{"compound": "SSb₃Te₂", "space_group": "P-3m1, no. 164", "system": "bismuth at the antimony position (site 2 of 3), 1 out of 18", "method": "rVV10", "calculated energy of the lowest unoccupied state relative to the highest occupied state [eV]": 0.000}
{"compound": "LaSSeTl", "space_group": "R3m, no. 160", "method": "HSE06", "electron effective mass m* [m0]": 0.86}
{"compound": "Ni₂OTi₄", "space_group": "Fd-3m, no. 227", "system": "hafnium at the titanium position (16-fold site), 1 out of 16", "method": "PBEsol", "substitutional energy [eV]": 0.20}
{"compound": "In₂Pt", "space_group": "Fm-3m, no. 225", "method": "optB88-vdW", "electronic DOS in a window of about ±0.4 eV centered on the Fermi energy [states/eV per atom]": 0.391}
{"compound": "MgLa2O4", "space_group": "Cmce", "system": "(110) surface, 10.0 Å film", "method": "r2SCAN", "calculated smallest valence-to-conduction band gap at the same k-point [eV]": 3.689}
{"compound": "In₃Mg₃NiRh₂", "space_group": "P-62m, no. 189", "method": "PBEsol", "compression modulus [GPa]": 99}
{"compound": "Mo₃W₄(11-20)", "space_group": "R3m, no. 160", "system": "8.9 Å slab", "method": "HSE06", "calculated band-gap energy [eV]": 0.00}
{"compound": "Ag2Cu7", "space_group": "P-31m", "method": "PBEsol", "compression modulus [GPa]": 152}